Calculated properties

- In₃NiSe₆V₂ (P6̄2m, no. 189): LDA (remark: doubtful: the cell and its end members may not have kept one structure) energy of mixing ΔE_mix (reference states: InVSe₂ and InNiSe₂, both in space group P6̄m2) 75.17 meV atom⁻¹